Computed values

At the r2SCAN meta-GGA level, ScAlSi in P-62m shows a volume of 17.1 Å³/atom.
At the r2SCAN+rVV10 level, ordered In1.5Ga0.5O3 in Ia-3 shows a volume of 12.2 Å³/atom.